## Ag2CdS4Sn in Pm, #6, ε_[100] = +4.5%, uniaxial
GAM results
volume: 27.6 Å³/atom